DFT results

Compound & Symmetry & Case & Method & Result \\
\hline
MgZnO$_2$ & Pmc2$_1$ & - & DFT (LDA) & formation energy per atom -2.3 eV per atom \\
MgTl$_2$Cl$_4$ & C2/m & - & DFT-r2SCAN & static dielectric constant 14 \\
Pb$_2$Cd$_2$S$_3$Se & R$\bar{3}$m & shear strain of +3.6% between the [1$\bar{1}$00] and [0001] directions & DFT-HSE06 & average nearest-neighbour interatomic distance 2.820 Å; minimum first-shell distance around S 2.728 Å; distance from S to its farthest first-shell neighbor 2.973 Å \\
SrCaN$_4$ & C2 & - & r2SCAN+D4 & theoretical band-gap energy 0.0 eV \\